{"formula": "beta-MoSi₂", "sg": "P6₂22", "case": "Wᵢ center", "xc": "DD-RSH-CAM", "remark": "the guest may have taken a host atom's site; this charge state isn't settled", "nearest-neighbour distance dNN of W (neighbour: Si), charge -2 [Å]": 2.44}